When Si$_{0.96875}$Ge$_{0.03125}$/Si$_{0.5}$Ge$_{0.5}$, strained to Si$_{0.75}$Ge$_{0.25}$ (001) is calculated with HSE06 with spin–orbit coupling, the conduction band offset of Si$_{0.5}$Ge$_{0.5}$ with respect to Si$_{0.96875}$Ge$_{0.03125}$ is 0.317 eV, the valence band offset of Si$_{0.96875}$Ge$_{0.03125}$ with respect to Si$_{0.5}$Ge$_{0.5}$ is -0.385 eV, the calculated bandgap of Si$_{0.96875}$Ge$_{0.03125}$ is 0.970 eV and the calculated bandgap of Si$_{0.5}$Ge$_{0.5}$ is 0.902 eV.
When Si$_{0.5625}$Ge$_{0.4375}$/Si$_{0.6875}$Ge$_{0.3125}$, strained to Si$_{0.75}$Ge$_{0.25}$ (001) is calculated with HSE06 with spin–orbit coupling, the conduction band offset of Si$_{0.6875}$Ge$_{0.3125}$ with respect to Si$_{0.5625}$Ge$_{0.4375}$ is -0.0531 eV, the valence band offset of Si$_{0.5625}$Ge$_{0.4375}$ with respect to Si$_{0.6875}$Ge$_{0.3125}$ is 0.127 eV, the calculated bandgap of Si$_{0.5625}$Ge$_{0.4375}$ is 0.936 eV and the calculated bandgap of Si$_{0.6875}$Ge$_{0.3125}$ is 1.01 eV.
We ran HSE06 with spin–orbit coupling on In$_{0.3125}$Ga$_{0.6875}$Sb/In$_{0.375}$Al$_{0.625}$As$_{0.625}$Sb$_{0.375}$, strained to In$_{0.125}$Al$_{0.875}$Sb (001) and found that its conduction band offset of In$_{0.375}$Al$_{0.625}$As$_{0.625}$Sb$_{0.375}$ with respect to In$_{0.3125}$Ga$_{0.6875}$Sb is 0.142 eV, its valence band offset of In$_{0.3125}$Ga$_{0.6875}$Sb with respect to In$_{0.375}$Al$_{0.625}$As$_{0.625}$Sb$_{0.375}$ is 0.500 eV, its calculated bandgap of In$_{0.3125}$Ga$_{0.6875}$Sb is 0.299 eV and its calculated bandgap of In$_{0.375}$Al$_{0.625}$As$_{0.625}$Sb$_{0.375}$ is 0.940 eV.
We ran HSE06 with spin–orbit coupling on Al$_{0.9375}$Ga$_{0.0625}$N/AlN, strained to AlN (0001) and found that its conduction band offset of AlN with respect to Al$_{0.9375}$Ga$_{0.0625}$N is 0.151 eV, its calculated bandgap of Al$_{0.9375}$Ga$_{0.0625}$N is 5.47 eV and its calculated bandgap of AlN is 5.64 eV.
We ran HSE06 with spin–orbit coupling on Si$_{0.25}$Ge$_{0.75}$/Si$_{0.59375}$Ge$_{0.40625}$, strained to Si$_{0.5}$Ge$_{0.5}$ (001) and found that its conduction band offset of Si$_{0.59375}$Ge$_{0.40625}$ with respect to Si$_{0.25}$Ge$_{0.75}$ is -0.246 eV, its valence band offset of Si$_{0.25}$Ge$_{0.75}$ with respect to Si$_{0.59375}$Ge$_{0.40625}$ is 0.322 eV, its calculated bandgap of Si$_{0.25}$Ge$_{0.75}$ is 0.848 eV and its calculated bandgap of Si$_{0.59375}$Ge$_{0.40625}$ is 0.924 eV.
We ran HSE06 with spin–orbit coupling on In$_{0.125}$Ga$_{0.875}$N/In$_{0.375}$Ga$_{0.625}$N, strained to In$_{0.1875}$Al$_{0.375}$Ga$_{0.4375}$N (0001) and found that its conduction band offset of In$_{0.375}$Ga$_{0.625}$N with respect to In$_{0.125}$Ga$_{0.875}$N is -0.588 eV, its calculated bandgap of In$_{0.125}$Ga$_{0.875}$N is 2.69 eV and its calculated bandgap of In$_{0.375}$Ga$_{0.625}$N is 1.87 eV.
We ran HSE06 with spin–orbit coupling on In0.125Ga0.875N/AlN on GaN(0001) and found that its conduction band offset of AlN with respect to In$_{0.125}$Ga$_{0.875}$N is 1.72 eV, its calculated bandgap of In$_{0.125}$Ga$_{0.875}$N is 2.75 eV and its calculated bandgap of AlN is 5.08 eV.
When In$_{0.5}$Al$_{0.5}$As/In$_{0.1875}$Ga$_{0.8125}$Sb, strained to In$_{0.75}$Al$_{0.25}$As (001) is calculated with HSE06 with spin–orbit coupling, the conduction band offset of In$_{0.1875}$Ga$_{0.8125}$Sb with respect to In$_{0.5}$Al$_{0.5}$As is 0.284 eV, the valence band offset of In$_{0.5}$Al$_{0.5}$As with respect to In$_{0.1875}$Ga$_{0.8125}$Sb is -1.03 eV, the calculated bandgap of In$_{0.5}$Al$_{0.5}$As is 1.25 eV and the calculated bandgap of In$_{0.1875}$Ga$_{0.8125}$Sb is 0.502 eV.
We ran HSE06 with spin–orbit coupling on In0.3125Ga0.6875As0.375Sb0.625/In0.1875Al0.6875Ga0.125As0.125Sb0.875 on InAs(001) and found that its conduction band offset of In$_{0.1875}$Al$_{0.6875}$Ga$_{0.125}$As$_{0.125}$Sb$_{0.875}$ with respect to In$_{0.3125}$Ga$_{0.6875}$As$_{0.375}$Sb$_{0.625}$ is 0.866 eV, its valence band offset of In$_{0.3125}$Ga$_{0.6875}$As$_{0.375}$Sb$_{0.625}$ with respect to In$_{0.1875}$Al$_{0.6875}$Ga$_{0.125}$As$_{0.125}$Sb$_{0.875}$ is 0.168 eV, its calculated bandgap of In$_{0.3125}$Ga$_{0.6875}$As$_{0.375}$Sb$_{0.625}$ is 0.308 eV and its calculated bandgap of In$_{0.1875}$Al$_{0.6875}$Ga$_{0.125}$As$_{0.125}$Sb$_{0.875}$ is 1.34 eV.
When CaSnO$_{3}$/PbTiO$_{3}$, strained to Sr$_{0.5}$Ca$_{0.5}$HfO$_{3}$ (001) is calculated with a dielectric-dependent hybrid with spin–orbit coupling (remark: this method failed a lab check: barrier for electrons), the conduction band offset of PbTiO$_{3}$ with respect to CaSnO$_{3}$ is -0.431 eV.
We ran HSE06 with spin–orbit coupling on GaP/ZnS, strained to ZnS (110) (remark: this method failed a lab check: barrier for electrons) and found that its conduction band offset of ZnS with respect to GaP is 0.147 eV.
We ran HSE06 with spin–orbit coupling on In$_{0.125}$Ga$_{0.875}$As$_{0.1875}$Sb$_{0.8125}$/In$_{0.25}$Al$_{0.25}$Ga$_{0.5}$As$_{0.25}$Sb$_{0.75}$, strained to GaSb (001) and found that its conduction band offset of In$_{0.25}$Al$_{0.25}$Ga$_{0.5}$As$_{0.25}$Sb$_{0.75}$ with respect to In$_{0.125}$Ga$_{0.875}$As$_{0.1875}$Sb$_{0.8125}$ is 0.171 eV, its valence band offset of In$_{0.125}$Ga$_{0.875}$As$_{0.1875}$Sb$_{0.8125}$ with respect to In$_{0.25}$Al$_{0.25}$Ga$_{0.5}$As$_{0.25}$Sb$_{0.75}$ is 0.133 eV, its calculated bandgap of In$_{0.125}$Ga$_{0.875}$As$_{0.1875}$Sb$_{0.8125}$ is 0.355 eV and its calculated bandgap of In$_{0.25}$Al$_{0.25}$Ga$_{0.5}$As$_{0.25}$Sb$_{0.75}$ is 0.658 eV.